crystal	system	theory	remark	result
the reaction CH2CCHC* → CH2CCC* + H* on Ni/Si-terminated NiSi(111)	-	rev-vdW-DF2	-	d(C–H) at the transition state for the bond being cleaved 1.70 Å; rigid-slab imaginary frequency at the first-order saddle point, given as a positive number 903 cm-1; net Bader charge of the adsorbate at the transition state -2.81 e; E_ZPE(TS) − E_ZPE(IS) -0.15 eV
the reaction Cu(iPr-amd)* → Cu(CH3CH(CH2)NC(CH3)NCH(CH3)CH3)* + H* on Al-terminated θ-CuAl2(001) precovered with 6.6 CH3 per nm²	1.83 nm² cell, iPr-amd: N,N'-diisopropylacetamidinate	rev-vdW-DF2	the surface itself rearranges; the layer rearranges into a higher form than its reference, and a lower one may exist	d(C–H) at the transition state for the bond being cleaved 1.57 Å; rigid-slab imaginary frequency at the first-order saddle point, given as a positive number 1183 cm-1; net Bader charge of the adsorbate at the transition state -1.53 e; E_ZPE(TS) − E_ZPE(IS) -0.20 eV
the reaction Mo((CH3)3CN)2(N(CH3)2)2* → Mo(CH3C(CH2)(CH3)N)((CH3)3CN)(N(CH3)2)2* + H* on Mo(110) precovered with 1.7 N(CH3)2 per nm²	1.75 nm² cell	rev-vdW-DF2	-	d(C–H) at the transition state for the bond being cleaved 1.55 Å; rigid-slab imaginary frequency at the first-order saddle point, given as a positive number 1091 cm-1; net Bader charge of the adsorbate at the transition state -1.73 e; E_ZPE(TS) − E_ZPE(IS) -0.17 eV
CH3CC* dissociation into CH2CC* and H* on the Si-terminated C49-TiSi2(021) surface (a < c < b)	-	rev-vdW-DF2	-	d(C–H) at the transition state for the bond being cleaved 1.61 Å; rigid-slab imaginary frequency at the first-order saddle point, given as a positive number 835 cm-1; net Bader charge of the adsorbate at the transition state -2.25 e; E_ZPE(TS) − E_ZPE(IS) -0.16 eV
the reaction CCHCH2CCCH2CH2CHO* + O* → CCHCH2CCCH2CH2CO* + OH* on Ru(0001)	-	rev-vdW-DF2	a lower path, on which other bonds change too, may exist	d(C–H) at the transition state for the bond being cleaved 1.51 Å; r(H···O) of the newly forming bond in the transition structure 1.35 Å; rigid-slab imaginary frequency at the first-order saddle point, given as a positive number 1460 cm-1; net Bader charge of the adsorbate at the transition state -2.05 e; E_ZPE(TS) − E_ZPE(IS) -0.13 eV
reaction Ni(EtCp)2* → Ni(cyclo[C(CHCH3)CHCHCHCH])(EtCp)* + H* on Si-terminated NiSi2(111)	-	rev-vdW-DF2	-	d(C–H) at the transition state for the bond being cleaved 1.62 Å; rigid-slab imaginary frequency at the first-order saddle point, given as a positive number 633 cm-1; net Bader charge of the adsorbate at the transition state -0.73 e; E_ZPE(TS) − E_ZPE(IS) -0.18 eV
reaction Hf(N(CH3)2)2* → Hf(CH3NCH2)(N(CH3)2)* + H* on Hf/N-terminated HfN(100)	-	rev-vdW-DF2	the program warned about an electronic state; the barrier may be too low, as DFT didn't follow the whole path	d(C–H) at the transition state for the bond being cleaved 1.51 Å; rigid-slab imaginary frequency at the first-order saddle point, given as a positive number 1114 cm-1; net Bader charge of the adsorbate at the transition state -0.43 e; E_ZPE(TS) − E_ZPE(IS) -0.16 eV
reaction Ir(acac)(CO)2* → Ir(CH3C(O)CC(CH3)O)(CO)2* + H* on Ir(111) precovered with 5.6 CO per nm²	1.61 nm² cell, acac: acetylacetonate	rev-vdW-DF2	-	d(C–H) at the transition state for the bond being cleaved 1.45 Å; rigid-slab imaginary frequency at the first-order saddle point, given as a positive number 653 cm-1; net Bader charge of the adsorbate at the transition state -0.11 e; E_ZPE(TS) − E_ZPE(IS) -0.21 eV
cleavage of hydrogen from surface-bound C2H4, with CH2CH and H both staying adsorbed, on tetragonal MoSi2(112) terminated by silicon	-	rev-vdW-DF2	the surface itself rearranges	d(C–H) at the transition state for the bond being cleaved 1.77 Å; rigid-slab imaginary frequency at the first-order saddle point, given as a positive number 667 cm-1; net Bader charge of the adsorbate at the transition state -1.71 e; E_ZPE(TS) − E_ZPE(IS) -0.17 eV
the reaction Rh(acac)* + O* → Rh(CH3C(O)CHC(CH2)O)* + OH* on Rh(211)	acac: acetylacetonate	rev-vdW-DF2	-	d(C–H) at the transition state for the bond being cleaved 1.38 Å; r(H···O) of the newly forming bond in the transition structure 1.42 Å; rigid-slab imaginary frequency at the first-order saddle point, given as a positive number 1549 cm-1; net Bader charge of the adsorbate at the transition state -1.01 e; E_ZPE(TS) − E_ZPE(IS) -0.17 eV
decomposition step of surface-bound cyclic CH2CH2CH2CH2CH2 to cyclic CH2CH2CH2CH2CH plus adsorbed H on Al/Rh-terminated RhAl(110)	-	rev-vdW-DF2	-	d(C–H) at the transition state for the bond being cleaved 1.72 Å; rigid-slab imaginary frequency at the first-order saddle point, given as a positive number 836 cm-1; net Bader charge of the adsorbate at the transition state -0.15 e; E_ZPE(TS) − E_ZPE(IS) -0.13 eV
the reaction cyclo[C(CH3)CH2CH2CH2CH2]* → cyclo[C(CH3)CH2CH2CH2CH]* + H* on Al/Sc-terminated Al3Sc(111)	-	rev-vdW-DF2	-	d(C–H) at the transition state for the bond being cleaved 1.48 Å; rigid-slab imaginary frequency at the first-order saddle point, given as a positive number 797 cm-1; net Bader charge of the adsorbate at the transition state -0.69 e; E_ZPE(TS) − E_ZPE(IS) -0.14 eV
the reaction CHCHCHC* + O* → CCHCHC* + OH* on Ni(111)	-	rev-vdW-DF2	-	d(C–H) at the transition state for the bond being cleaved 1.45 Å; r(H···O) of the newly forming bond in the transition structure 1.29 Å; rigid-slab imaginary frequency at the first-order saddle point, given as a positive number 1653 cm-1; net Bader charge of the adsorbate at the transition state -1.43 e; E_ZPE(TS) − E_ZPE(IS) -0.16 eV
elementary step CH3C(CH)O* + * → CH3C(C)O* + H* on Cu(111)	-	rev-vdW-DF2	-	d(C–H) at the transition state for the bond being cleaved 1.86 Å; rigid-slab imaginary frequency at the first-order saddle point, given as a positive number 826 cm-1; net Bader charge of the adsorbate at the transition state -0.84 e; E_ZPE(TS) − E_ZPE(IS) -0.17 eV
reaction CHCHCHC(a) → CCHCHC(a) + H(a) on Al-terminated γ-TiAl(110)	-	rev-vdW-DF2	-	d(C–H) at the transition state for the bond being cleaved 1.65 Å; rigid-slab imaginary frequency at the first-order saddle point, given as a positive number 971 cm-1; net Bader charge of the adsorbate at the transition state -3.88 e; E_ZPE(TS) − E_ZPE(IS) -0.16 eV
CH3N(CH2)CH3* + O* -> CH3N(CH)CH3* + OH* on W (110)	-	rev-vdW-DF2	-	d(C–H) at the transition state for the bond being cleaved 1.55 Å; r(H···O) of the newly forming bond in the transition structure 1.23 Å; rigid-slab imaginary frequency at the first-order saddle point, given as a positive number 1413 cm-1; net Bader charge of the adsorbate at the transition state -1.47 e; E_ZPE(TS) − E_ZPE(IS) -0.14 eV
C2H2(ads) → CHC(ads) + H(ads) on Al-terminated Al3Ta(110)	-	rev-vdW-DF2	-	d(C–H) at the transition state for the bond being cleaved 1.62 Å; rigid-slab imaginary frequency at the first-order saddle point, given as a positive number 732 cm-1; net Bader charge of the adsorbate at the transition state -2.35 e; E_ZPE(TS) − E_ZPE(IS) -0.18 eV
CH3C(CH2)CH3* dissociation to CH3C(CH2)CH2* + H* over ε-TaN(10-11) with N termination	-	rev-vdW-DF2	-	d(C–H) at the transition state for the bond being cleaved 1.60 Å; rigid-slab imaginary frequency at the first-order saddle point, given as a positive number 986 cm-1; net Bader charge of the adsorbate at the transition state -0.89 e; E_ZPE(TS) − E_ZPE(IS) -0.11 eV
dissociation of adsorbed CH3CCH into adsorbed CH2CCH and H on the N/Ti-terminated TiN(100) surface	-	rev-vdW-DF2	-	d(C–H) at the transition state for the bond being cleaved 1.47 Å; rigid-slab imaginary frequency at the first-order saddle point, given as a positive number 1262 cm-1; net Bader charge of the adsorbate at the transition state -0.19 e; E_ZPE(TS) − E_ZPE(IS) -0.19 eV